## rhombohedral LaKS2(11-20) surface [R-3m, rhombohedral], 10.6 Å film
HSE06 hybrid DFT results
electron affinity χ: 1.81 eV